| formula | space group | system | theory | result |
|---|---|---|---|---|
| YZr4O9 | P1 | at 7.5 GPa | r²SCAN | lowest zone-center optical phonon frequency (negative if imaginary) 112.6 cm^-1 |
| Al2InGa2As5 | Cm | -1.2% biaxial strain in the (010) plane | r²SCAN | lowest zone-center optical phonon frequency (negative if imaginary) 56.58 cm^-1 |
| Ni2Ge | P63/mmc | -2% biaxial strain in the (0001) plane | HSE06 | lowest zone-center optical phonon frequency (negative if imaginary) 80.49 cm^-1 |
| CaRh2TlPb | I4mm | at 5 GPa | r²SCAN | lowest zone-center optical phonon frequency (negative if imaginary) 45.47 cm^-1 |
| 2H-Se2W | - | +6.75% shear strain between [1-100] and [11-20] | rVV10 | lowest zone-center optical phonon frequency (negative if imaginary) 19.67 cm^-1 |
| trigonal CaCu2Pb2Sc | P-3m1 | - | PBEsol | lowest zone-center optical phonon frequency (negative if imaginary) 58.60 cm^-1 |
| tetragonal AlP | P42/mnm | - | GFN1-xTB (tight binding) | lowest zone-center optical phonon frequency (negative if imaginary) 46.27 cm^-1 |
| tetragonal HfMoSn | I4/mmm | - | r²SCAN | lowest zone-center optical phonon frequency (negative if imaginary) 74.36 cm^-1 |
| cubic F6NaRb2Zn | Fm-3m | on the lattice of K2NaZnF6 | HSE06 | lowest zone-center optical phonon frequency (negative if imaginary) -298.2 cm^-1 |
| monoclinic ordered Sc2P0.5As0.5Bi | P2/m | - | r²SCAN | lowest zone-center optical phonon frequency (negative if imaginary) 71.37 cm^-1 |
| CsKSb2SSe3 | P1 | -2.25% biaxial strain in the (001) plane, other dimensions held | PBEsol | lowest zone-center optical phonon frequency (negative if imaginary) 25.86 cm^-1; average ε∞ 6.178; zero-frequency electronic refractive index (directional average) 2.486 |
| BeCd2O3 | Imm2 | on the lattice of BeMg2O3 | r²SCAN | lowest zone-center optical phonon frequency (negative if imaginary) -31.53 cm^-1 |
| orthorhombic BiCa2Sb2 | Immm | - | rev-vdW-DF2 | lowest zone-center optical phonon frequency (negative if imaginary) 43.70 cm^-1 |
| tetragonal H2NNa | P-421m | -0.5% biaxial strain in the (001) plane | r²SCAN+D3(BJ) | lowest zone-center optical phonon frequency (negative if imaginary) 146.2 cm^-1 |
| tetragonal Mo3Nb5 | P4/mmm | +2% biaxial strain in the (100) plane, other dimensions held | PBEsol | lowest zone-center optical phonon frequency (negative if imaginary) 47.49 cm^-1 |
| tetragonal CoLi7 | I4/mmm | - | MACE-MPA-0 (machine-learned potential) | lowest zone-center optical phonon frequency (negative if imaginary) 138.5 cm^-1 |